The (131) surface of Cd5ZnO6 [C2/m] (ending in Cd5ZnO6 over Cd5ZnO6) was studied in DFT (r2SCAN), where its out-of-plane displacement of outer oxygen atoms (positive away from the slab centre) equals 0.01 Å, its out-of-plane displacement of outer cadmium atoms (positive away from the slab centre) equals 0.02 Å and its out-of-plane displacement of outer zinc atoms (positive away from the slab centre) equals -0.17 Å. Within DFT (r2SCAN), the (100) orthorhombic Y2ZnS4 surface [Pnma] (top layer Y, then 2 S) is found to have an out-of-plane displacement of outer yttrium atoms (positive away from the slab centre) of -1.51 Å.